Calculated properties

Within DFT-r2SCAN, an In atom (with a share of the trapped electrons; neighbours O at 2.09, 2.11, 2.22 and 2.33 Å; nearest metal In at 2.86 Å; 2.14 Å from the defect) at an O vacancy (charge 0; the missing O was bonded to 3 In; nearest metals In at 1.9 Å, In at 2.1 Å, In at 2.4 Å, Ga at 3.3 Å and Ga at 3.6 Å) in InGaZnO4 (amorphous, low density, 4.75 g/cm³) (remark: such values missed their lab check, which had only other elements; a learned potential made the glass; the sign means little, as η is near 1) is found to have a quadrupole coupling C_Q of ¹¹⁵In of -293 MHz and a field-gradient asymmetry η of 0.99.